Calculated properties

r2SCAN, for the best-conducting or the mean polarisation gives CoNiSi (Pnma) (remark: above a zero of ε1 at 0.62 eV that is too damped to count) an energy of the lowest plasmon for the best-conducting or the mean polarisation of 21.69 eV.
r2SCAN+rVV10, for the best-conducting or the mean polarisation predicts that Lu3PtAl3Ge2 (No. 189) (remark: above a zero of ε1 at 0.92 eV that is too damped to count) has an energy of the lowest plasmon for the best-conducting or the mean polarisation of 16.37 eV.
r2SCAN, for the best-conducting or the mean polarisation gives HfTiN2 (R-3m) (remark: above a zero of ε1 at 3.00 eV that is too damped to count) an energy of the lowest plasmon for the best-conducting or the mean polarisation of 15.43 eV.
r2SCAN, for the best-conducting or the mean polarisation gives Sm2TlH2 (No. 139) (remark: above a zero of ε1 at 1.04 eV that is too damped to count) an energy of the lowest plasmon for the best-conducting or the mean polarisation of 11.46 eV.
r2SCAN+rVV10, for the best-conducting or the mean polarisation predicts that SbTeSe4 (No. 10) (remark: above a zero of ε1 at 0.48 eV that is too damped to count) has an energy of the lowest plasmon for the best-conducting or the mean polarisation of 7.62 eV.
r2SCAN, for the best-conducting or the mean polarisation predicts that HfTa3N4 (No. 221) (remark: above a zero of ε1 at 4.27 eV that is too damped to count) has an energy of the lowest plasmon for the best-conducting or the mean polarisation of 19.65 eV.
r2SCAN, for the best-conducting or the mean polarisation predicts that SmPdZn (P-62m) (remark: above a zero of ε1 at 2.73 eV that is too damped to count) has an energy of the lowest plasmon for the best-conducting or the mean polarisation of 12.56 eV.
r2SCAN, for the best-conducting or the mean polarisation gives Zr6P2N (No. 12) (remark: above a zero of ε1 at 1.29 eV that is too damped to count) an energy of the lowest plasmon for the best-conducting or the mean polarisation of 17.97 eV.